Simulation summary

VPd$_{6}$Au$_{2}$ [C2/m] | PBEsol | volume per atom: 14.8 A^3/atom
NaSrHfNbO6 [F-43m] | SCAN | volume per atom: 13.0 A^3/atom